r2SCAN meta-GGA run on CrB-type PrGa finished: middle principal plasma frequency normalised by the highest = 0.79, solar absorptance of a flat surface = 51 %, visible light transmittance of a film 10 nm thick = 32.7 %, plasmonic figure of merit −ε′/ε″ at 555 nm = 0.00, 555 nm reflectivity = 43 %, reflectance difference between polarizations at 555 nm = 8 points
r2SCAN meta-GGA run on V6GeC3 (space group P21/m) finished: middle principal plasma frequency normalised by the highest = 0.86, solar absorptance of a flat surface = 42 %, visible light transmittance of a film 10 nm thick = 22 %, plasmonic figure of merit −ε′/ε″ at 633 nm = 0.03, 633 nm reflectivity = 57 %, reflectance difference between polarizations at 633 nm = 2 points